crystal  space group  functional  CIE L*  colour parameter a*  b* value  chroma in the CIE L*a*b* colour space
tetragonal CaPdSn2Zn  I-4m2, no. 119  r2SCAN  74  -2  -8  9
tetragonal SeSn5Te4  I4/mmm, no. 139  r2SCAN+rVV10  88  1  3  3
orthorhombic Nb2Pt3Ta  Pmma, no. 51  r2SCAN  83  -2  7  7
monoclinic In2MgPd8  C2/m, no. 12  r2SCAN  81  1  4  4
cubic CaPt4Sr  F-43m, no. 216  r2SCAN  81  -3  10  10
PrCd  Pm-3m  r2SCAN  78  0.00  5  5
rhombohedral CuRu4V3  R-3m, no. 166  r2SCAN  85  -1  0.00  1
orthorhombic Au2Mg3Pd3  Pmmm, no. 47  r2SCAN  83  2  4  5
LaNb6Sn6  P6/mmm  r2SCAN  75  3  1  3
tetragonal AlAu4La2Zn3  P-4m2, no. 115  r2SCAN  82  1  1  2
monoclinic Au3Bi4Pd2  C2/m, no. 12  r2SCAN  81  -1  3  3
tetragonal AgBi3Pd4Sr2  P-4m2, no. 115  r2SCAN+rVV10  75  1  9  9